DFT results

formula	space group	case	theory	remark	result
MgLaNO	Pca21	-	r2SCAN+D3(BJ)	-	computed widest band gap in the vicinity of the Fermi level 1.799 eV; computed ε(lowest unoccupied) − ε(highest occupied) 1.799 eV
MoTaN	Cm, #8	(010) facet, 4.4 Å thick film	r2SCAN	-	⟨dNN⟩ 2.014 Å; separation of the film's two opposite outermost atomic planes 3.147 Å; minimum distance between any two atoms 1.924 Å
InZr₂Mg	I4/mmm, #139	neutral nitrogen interstitial, 32-atom simulation cell	LDA	-	mean density of states in a window of roughly ±0.4 eV centred on EF 0.806 states/eV per atom
ordered Sn₂.₅Si₀.₅C	Pm, #6	-	PBEsol	-	E_f 0.63 eV/atom
AgNCO	R-3	S substituting for O, 1 in 6	DD-r2SCANH	-	computed widest band gap in the vicinity of the Fermi level 4.639 eV; computed ε(lowest unoccupied) − ε(highest occupied) 4.639 eV
MoW₂N₃	P6̄m2, #187	carbon dopant on a nitrogen site (next to 6 W), sublattice concentration 1/12	rVV10	-	mean density of states in a window of roughly ±0.4 eV centred on EF 0.497 states/eV per atom
SrRhBi	P21/m	(010) surface, 4.5 Å film	HSEsol	doubtful: it includes the strain energy of another functional's geometry	E_surf 0.89 J/m²
CuAgLa₂	P4/mmm, #123	(110) facet, 10.5 Å thick film	r2SCAN	doubtful	mean density of states in a window of roughly ±0.2 eV centred on EF 0.979 states/eV per atom